Calculated properties

* ordered Na0.5Li0.5NbO3 (space group R3), N_O (3-fold site), 1 in 24: DFT-PBEsol net spin moment of the cell 1 μB, largest spin moment on one atom 0.547 μB